crystal  case  functional  remark  segregation energy from a substitutional site in bulk Cu (negative if bound) [eV]
Pb at the Σ5 (210)[001] symmetric tilt grain boundary in fcc Cu  substituting for Cu 1.7 Å from the boundary plane, one solute atom per 0.86 nm²  r2SCAN meta-GGA  this method missed its lab check  -0.85